DFT results

Task: estimate the r²SCAN+rVV10 result for Fe2P-type barium diiodide.
Answer: min. optical phonon freq. 37 cm-1 and highest phonon frequency 130 cm-1

Task: estimate the r²SCAN+rVV10 result for tetragonal ThSnO₃ in P4/nmm.
Answer: min. optical phonon freq. 61 cm-1, ω_max(Γ) with LO–TO splitting 590 cm-1 and total width of the hyperbolic bands 109 cm-1

Q: What does r²SCAN+rVV10 give for orthorhombic TlCuZrSe₃ in Cmcm?
A: The min. optical phonon freq. is 33 cm-1 and the ω_max(Γ) with LO–TO splitting is 248 cm-1.

Task: estimate the r²SCAN+D4 result for tetragonal ordered LiI₀.₅Br₀.₅ in P4mm.
Answer: min. optical phonon freq. 87 cm-1, ω_max(Γ) with LO–TO splitting 361 cm-1, total width of the hyperbolic bands 70 cm-1 and ω_min of the polar optical modes 242 cm-1

Q: What does r2SCAN give for rhombohedral PbCdS₂ in R3̄m?
A: The min. optical phonon freq. is 61 cm-1, the ω_min of the polar optical modes is 61 cm-1 and the width of the range with a negative dielectric constant within the 30–330 cm⁻¹ window is 126 cm-1.

Q: What does r²SCAN+rVV10 give for CsK3Se2 in Pn-3m?
A: The min. optical phonon freq. is 42 cm-1, the ω_max(Γ) with LO–TO splitting is 159 cm-1 and the frequency of K vibrating in phase with its periodic images is 99 cm-1.

Task: estimate the r²SCAN+rVV10 result for orthorhombic K₂PtTe₂ in Immm.
Answer: min. optical phonon freq. 48 cm-1 and ω_max(Γ) with LO–TO splitting 187 cm-1

Task: estimate the r2SCAN result for orthorhombic BaTiO₃ (barium metatitanate) in Pnma.
Answer: min. optical phonon freq. 100 cm-1, ω_min of the polar optical modes 106 cm-1 and width of the range with a negative dielectric constant within the 30–330 cm⁻¹ window 79 cm-1

Task: estimate the r2SCAN result for rhombohedral Ba₄Mg₃Sn₂₀ in R3m.
Answer: min. optical phonon freq. 12 cm-1, highest zone-centre vibrational wavenumber excluding the longitudinal-optical (LO) shift 271 cm-1 and frequency of Ba vibrating in phase with its periodic images 36 cm-1

Task: estimate the r²SCAN+rVV10 result for orthorhombic V₂O₅ (divanadium pentoxide) in Pnma.
Answer: min. optical phonon freq. 58 cm-1 and ω_max(Γ) with LO–TO splitting 1111 cm-1

Task: estimate the r²SCAN+rVV10 result for tetragonal TlCuI₂ in I4/mcm.
Answer: min. optical phonon freq. 20 cm-1, ω_max(Γ) with LO–TO splitting 161 cm-1 and frequency of Cu vibrating in phase with its periodic images 99 cm-1

Task: estimate the r²SCAN+rVV10 result for ZrBr4 in Cmmm.
Answer: min. optical phonon freq. 4 cm-1 and ω_max(Γ) with LO–TO splitting 322 cm-1